First-principles data

| formula | symmetry | case | functional | remark | axial hyperfine parameter b of ⁹¹Zr (defined by A∥ = a + 2b) [MHz] |
|---|---|---|---|---|---|
| ordered Hf0.5Zr0.5O2 | Pc | pair made of a F-for-O substitution and a W-for-Hf substitution, polar orthorhombic phase, Hf and Zr in alternate (001) planes, charge 0, spin 3/2, on the O site with 2 Hf and 1 Zr at a mean 2.11 Å, about C1 symmetry, nucleus: Zr with 7 O at 2.04 to 2.25 Å, 3.35 Å from the atom with the most spin | DFT-HSE06 | hardly checked against measurements for such a metal; the isotropic part lacks core polarization | 0.30 |
| zircon-type ZrSiO4 | - | pair made of an Al-for-Si substitution and a N-for-O substitution, charge +3, spin 1/2, about C1 symmetry, nucleus: Zr with 8 O at 2.02 to 2.44 Å, 3.31 Å from the atom with the most spin | DFT-HSE06 | the isotropic part lacks core polarization | -3.18 |